Computed values

Formula	Symmetry	Theory	Lowest optical phonon at the zone centre (negative if imaginary) [cm⁻¹]
magnesium germanium nitride	P3m1	r2SCAN meta-GGA	164.7